[rev-vdW-DF2] HI(ads) on RuAl(100) with Al termination (remark: this method missed its lab check on binding energies): harmonic Gibbs free energy of adsorption at 10 Pa and 200 °C = 0.68 eV, harmonic Gibbs free energy of adsorption at 10 Pa and 300 °C = 0.89 eV, harmonic Gibbs free energy of adsorption at 10 Pa and 400 °C = 1.10 eV
[r²SCAN+rVV10] wurtzite AlN with Ga on 8.33% of the cation sites and Gd on 8.33% of the cation sites, stress-free, one quasi-random Al40Ga4Gd4N48 cell (remark: this method missed its lab check): thickness coupling coefficient kt² = 6.7 %
[PBEsol + a Boltzmann size-effect model] LuPd2Si2 in I4/mmm, No. 139, orientation-averaged, single crystal, diffuse surface scattering (p = 0) (remark: not checked against measurements; its bulk resistivity comes from a calculation that missed its lab check): thin-film resistivity at 295 K and 5 nm thickness = 30.8 μΩ·cm, thin-film resistivity at 295 K and 10 nm thickness = 24.7 μΩ·cm, thin-film resistivity at 295 K and 20 nm thickness = 21.4 μΩ·cm, thin-film resistivity at 295 K and 50 nm thickness = 19.5 μΩ·cm
[HISS] low quartz (SiO2), substitutional gold impurity at the silicon site, μ_tot(q = +1) = 2 μB, μ_tot(q = 0) = 1 μB (remark: such values missed their lab check): reorganisation energy λ for q = +1, starting at the q = 0 equilibrium geometry = 1.00 eV, HR factor, q = +1, starting at the q = 0 geometry = 26, effective mode energy in charge state +1, one-dimensional +1/0 configuration coordinate = 29 meV, reorganisation energy λ for q = 0, starting at the q = +1 equilibrium geometry = 1.23 eV, HR factor, q = 0, starting at the q = +1 geometry = 30, effective mode energy in charge state 0, one-dimensional +1/0 configuration coordinate = 33 meV
[RPBE//r²SCAN+rVV10] Cl/Si(110), neutral Sb atom on Si's site, 1.25 nm² surface cell (remark: r2SCAN+rVV10 missed its lab check; includes the strain of a crowded layer): E_seg(6→surface), negative = favourable = -0.16 eV, E_seg(6→2), negative = favourable = 0.12 eV, ΔE_seg(L6→L3), negative for favourable segregation = 0.04 eV, layer-6-to-layer-4 segregation energy, negative values favour segregation = 0.00 eV, segregation energy from the sixth atomic layer to the top atomic layer, with that site's Cl gone to the gas as ½ Cl2 (negative if favourable) = -0.39 eV
[B2GP-PLYP-D3(BJ)//ωB97X-D3(BJ)] dissociative electron attachment to gas-phase PdBr2 yielding Br⁻ and PdBr (remark: not checked against measurements): thermochemical threshold at 0 K = -1.27 eV
[r2SCAN] interstitial O2 molecule in a-InZnO with In:Zn = 2:1, at a site beside a void where it rests at charge 0 as a triplet O2 molecule, with O bonded to no metal, and O bonded to Zn at 2.27 Å, Zn at 2.45 Å (remark: a learned potential made the glass; not checked against measurements, and a related check on crystals missed; one site in one model; in a larger cell the conduction band may take its electrons): effective U of the defect = -0.03 eV
[ωB97M-V/SMD//B3LYP-D4] second transition state in the aqueous cleavage of the B-O bond of [B(OH)3-OSiH3]⁻ (a cluster model of borosilicate glass) by HF with H3O⁺, 3 further explicit waters, etchant at 1 mol/L, its parts already together, dissociative path; at this point: B-F forms and H transfer: IAO charge on the central B atom = 0.94 e, IAO partial charge of the leaving oxygen atom = -0.91 e, Wiberg index of the developing B···F bond = 0.27
[transition-state theory on optB88-vdW//r²SCAN+rVV10] OH-terminated amorphous Al2O3 (7.2 OH nm⁻²), reaction Mo(cht)(CO)3 → Mo(cht)(CO)2* + CO (Mo(cht)(CO)3 = tricarbonyl(cycloheptatriene)molybdenum) at a full inhibitor layer of (dimethylamino)trimethylsilane (bound by SiMe3(NMe2) + H* → SiC3H9* + C2H7N; 2.7 per nm²), less one molecule per cell,, 1.11 nm² surface unit cell, gas-phase pressure of 10 Pa (remark: not checked against measurements; one patch of a glass that a learned potential made; the slab has a lower form; with estimated vibrations): kB T² d ln k_des/dT for the gaseous product at 250 °C = 0.30 eV, log10 of the first-order rate constant for desorption of the gaseous product in s⁻¹ at 250 °C = 11.5
[optB88-vdW//rev-vdW-DF2] reaction 2 TiSi(s) + SiH2Cl2(g) → 3/2 TiSi2(s) + 1/2 TiCl4(g) + H2(g) (remark: this method missed its lab check, putting depositions too far uphill): reaction energy without zero-point or thermal corrections = -0.25 eV, Gibbs free energy of reaction at 200 °C and 1 bar partial pressure of each gas = -0.52 eV, Gibbs free energy of reaction at 300 °C and 1 bar partial pressure of each gas = -0.57 eV, Gibbs free energy of reaction at 400 °C and 1 bar partial pressure of each gas = -0.62 eV
[optB88-vdW//r²SCAN+rVV10] bare TiN(100), reaction Ru(C6H6)(chd) → Ru(chd)* + C6H6* (Ru(C6H6)(chd) = (benzene)(1,3-cyclohexadiene)ruthenium) at a full inhibitor layer of acetylacetone (enol) (bound by Hacac → C5H7O2* + ½ H2; 3.4 per nm²), less one molecule per cell,, 1.78 nm² cell (remark: not checked against measurements; from a constrained structure, not a true saddle): apparent barrier (transition state vs. separated reactants) = 0.76 eV, change in transition-state energy due to the inhibitor (inhibited − uninhibited, most favorable site on each) = 1.74 eV
[HSE06] monoclinic HfO2, substitutional lithium impurity at the hafnium site, charge -2, spin 1/2, about C1 symmetry, nucleus: O with 3 Hf at 2.04 to 2.18 Å, 2.73 Å from the atom with the most spin (remark: this charge is never the stable one): integrated p spin density inside the atomic PAW sphere = 0.034 electrons
[r2SCAN] In-Ga-Zn oxide (amorphous, 1:1:2 metal atomic ratio), 90 O atoms, quenched structure 1, no defects (remark: not checked against measurements; a learned potential made the glass): initial-state contribution to the oxygen 1s binding-energy shift, averaged over the 3 atoms bonded to 4 Zn and referenced to the average of all oxygen atoms = 0.08 eV
[PBEsol] Cl_O in the W(110)/a-HfO2/W(110) stack with 6.2 excess O per nm², site coordinated to 1 Hf and 2 W, 1.6 Å from the electrode's surface plane at interface 1, 8.8×10¹³ cm⁻² (remark: one site in one model; includes a wider rearrangement of the stack; only its sign was checked against measurements): change in electron barrier height, ΔΦB,n (positive = higher EWF) = -0.10 eV
[r²SCAN-D4/SMD//B3LYP-D4 with no outer waters] Cl⁻ binding to [IrCl2(H2O)4]⁺ in water (giving [IrCl3(H2O)3] + H2O) (remark: the same calculation in ωB97M-V/SMD missed its lab check; the method's mean absolute error on like measurements is 8.8 log units): log K for binding at 25 °C = 13.2
[a collision-limit estimate on PBE0-D3(BJ)] gas-phase reaction As(NHMe)3 → As(NHMe)2 + NHMe (remark: not checked against measurements): maximum possible log10 k∞ at 200 °C, k∞ in s⁻¹ = -8.8, maximum possible log10 k∞ at 300 °C, k∞ in s⁻¹ = -3.9, maximum possible log10 k∞ at 400 °C, k∞ in s⁻¹ = -0.4
[r2SCAN] Ga2O3 in the amorphous state, Ga atom (bonded to 5 O; 3.75 Å from the defect) at interstitial H (charge +1; as a hydroxyl; nearest metals Ga at 2.4 Å, Ga at 2.5 Å, Ga at 2.7 Å, Ga at 3.1 Å and Ga at 3.3 Å) (remark: such values missed their lab check; a learned potential made the glass; includes a lasting rearrangement of the glass; the sign means little, as η is near 1): ⁷¹Ga quadrupolar coupling constant C_Q = -17.3 MHz, electric-field-gradient (EFG) asymmetry η = 0.96
[rev-vdW-DF2] Cu(cyclo[CH2CH2CHCHCH2CHCHCH]) adsorbed on Al-terminated θ-CuAl2(001) (remark: this method missed its lab check): formation energy w.r.t. Cu(s) + CH4(g) + H2(g) = 7.39 eV
[r²SCAN+rVV10] single Mg atom on freestanding graphene containing a 21.8° tilt grain boundary composed of 5-7 rings, where the adatom comes to rest: Bader charge of Mg = 0.97 e, nearest-neighbor Mg–C distance = 2.42 Å
[DLPNO-CCSD(T)/CBS//B3LYP-D4 plus ωB97M-V/SMD solvation] the aqueous oxidation of the Si-Si bond of Si(SiH3)(OH)2-SiH3 (a cluster model of silicon) by peracetic acid, 3 further explicit waters, etchant at 1 mol/L, multistep oxidation (remark: this method missed its lab check): ΔG‡ at 25 °C (maximum rise in G from the reactants or any prior minimum) = 80.5 kJ mol⁻¹, log10 of the reaction rate per bond in 1/s from the Eyring equation at 25 °C with 1 M etchant = -1.3
[harmonic transition-state theory on r²SCAN+rVV10//rev-vdW-DF2] reaction MoCp(CO)* → Mo(CO)* + (Cp)* on Mo(111) (remark: the same calculation in rev-vdW-DF2 missed its lab check on barriers): log₁₀ of the forward rate constant kf (s⁻¹) at 200 °C = 5.6, log₁₀ of the forward rate constant kf (s⁻¹) at 300 °C = 6.9, log₁₀ of the forward rate constant kf (s⁻¹) at 400 °C = 7.7, log₁₀(k_−1/s⁻¹), reverse step, per site with θ = 1 for each reacting adsorbate, T = 300 °C = 8.6
[ωB97M-V//ωB97X-D3(BJ)] gaseous HfCl2(NH2), name: amidodichlorohafnium: hafnium 5d content of the orbital containing the added electron in the relaxed negative ion = 49 %, hafnium 6s content of the orbital containing the added electron in the relaxed negative ion = 42 %, weight of the relaxed anion's excess-electron orbital outside the span of the occupied free-atom shells = 6 %, RMS orbital radius of the additional electron in the relaxed negative ion = 2.1 Å
[DLPNO-CCSD(T)/CBS//B3LYP-D4 plus ωB97M-V/SMD solvation] aqueous cleavage of the Si-P bond of SiH2(OH)-PH2 (a cluster model of phosphorus-doped silicon) by F⁻, 3 additional explicit water molecules, 1 M etchant, associative mechanism (remark: this method missed its lab check): ΔG‡ at 25 °C (maximum rise in G from the reactants or any prior minimum) = 44.6 kJ mol⁻¹, log10 of the reaction rate per bond in 1/s from the Eyring equation at 25 °C with 1 M etchant = 5.0
[r²SCAN+rVV10//rev-vdW-DF2] BOH(a) → OH(a) + B(a) on the Ru(0001) facet (remark: not checked against measurements): energy of reaction with all species adsorbed separately = 0.88 eV